DFT results

[r2SCAN+rVV10] zinc blende GaN with Mg on 25% of the cation sites and Si on 25% of the cation sites, stress-free, one quasi-random Ga24Mg12Si12N48 cell: mean Bader charge of Ga = 1.64 e, mean Bader charge of Si = 3.13 e, mean Bader charge of Mg = 1.69 e, mean Bader charge of N = -2.03 e